Computed values

* indium aluminum nitride InAl5N6 (P3m1), applied [0001]–[11-20] shear of +1.8%: RPBE hole mass (harmonic mean over directions) 0.778 m_e
* InGa3As4 (Pm): PBEsol volume 24.2 Å³ per atom
* CaRuO3 (I4/mcm): WC density of states within about 0.2 eV of the Fermi level 0.734 states/eV per atom, spin polarisation near the Fermi level -27.81 %, largest spin moment on one atom 0.248 μB
* AuGaGeSe4 (I-4), applied [001]–[100] shear of +2.25%: PBE mean distance to the nearest neighbour 2.457 Å, shortest distance from Ga to its first shell of neighbours 2.464 Å, longest distance from Ga to its first shell of neighbours 2.478 Å